DFT results

compound, system, method, remark, result
α-cristobalite SiO₂(101) surface with 4.9 Si-H groups per nm², "aniline adsorbed, 1.63 nm² surface unit cell", transition-state theory on r²SCAN+rVV10, not checked against measurements, log10 of the rate constant of molecular desorption in s⁻¹ (150 °C) 12.5
clean ruthenium (0001) surface, "H2 adsorbed on a full inhibitor layer of ethanethiol (bound by EtSH → C2H5S* + ½ H2; 6.3 per nm²), 1.57 nm² surface unit cell", transition-state theory on rev-vdW-DF2//r²SCAN+rVV10, r2SCAN+rVV10 missed its lab check on layers' densities and losses, log10 of the rate constant of molecular desorption in s⁻¹ (150 °C) 11.8; log10 of the rate constant of molecular desorption in s⁻¹ (250 °C) 11.7; log10 of the rate constant of molecular desorption in s⁻¹ (350 °C) 11.6; log10 of the rate constant of molecular desorption in s⁻¹ (450 °C) 11.6